Q: What does r²SCAN on HSE06 geometries give for the N_O-Si_Al associate in corundum (Al2O3) (+1 charge state, S = 1/2, symmetry close to C1)?
A: The net unpaired spin on all aluminum atoms combined is 0.02 electrons, the net unpaired spin on all nitrogen atoms combined is 0.80 electrons, the net unpaired spin on all oxygen atoms combined is 0.18 electrons and the net unpaired spin on all silicon atoms combined is -0.01 electrons.

Q: What does r²SCAN on HSE06 geometries give for a Hf_Al center in AlN (-1 charge state, spin-1, near-Cs symmetry) (remark: the ground state is unsure)?
A: The net unpaired spin on all aluminum atoms combined is 0.68 electrons, the net unpaired spin on all hafnium atoms combined is 0.68 electrons and the net unpaired spin on all nitrogen atoms combined is 0.64 electrons.